Calculated properties

Mg2PbSeTe2 in #44, under uniaxial strain of -1% in the [010] direction / SevenNet-l3i5 (machine-learned potential) / volume 36.4 Å³ per atom
AlRhFe2 in #123 / GGA-PBEsol / volume 12.2 Å³ per atom
In2AuNi3 in #107 / SevenNet-0 (machine-learned potential) / volume 16.3 Å³ per atom
ordered NiSi0.25Ge0.75 in #6, -1.6% (100) biaxial strain / GGA-PBEsol / volume 12.6 Å³ per atom
GeSi2O6 in #21, under uniaxial strain of +0.8% in the [001] direction / rigid-ion Morse (force field) / volume 14.9 Å³ per atom
CrCuTl4F8 in #123 / PBE+U / volume 18.3 Å³ per atom
Co2NiSe4 in #227 / PET-OMat-S (machine-learned potential) / volume 17.2 Å³ per atom
FeCu3K4F12 in #38 / PBE+U / volume 14.3 Å³ per atom